amorphous In-Ga-Zn-O (In:Ga:Zn = 2:1:2), O atom (bonded to 2 In and 1 Ga; to 2 In and 2 Ga without the defect; 2.58 Å from the defect) at an O vacancy with one H 3.2 Å away (charge -1; as H on metal; the missing O was bonded to 1 In, 1 Ga and 2 Zn; the metals nearest to the vacant site are Ga at 1.5 Å, In at 1.9 Å, Zn at 2.2 Å, In at 3.0 Å and In at 3.6 Å) by HSE06 on r2SCAN geometries (remark: such values missed their lab check; a learned potential made the glass; metals trap two of the electrons, and in HSE06 such forms are almost never as stable as charge +1) => ¹⁷O quadrupolar coupling constant C_Q 4.63 MHz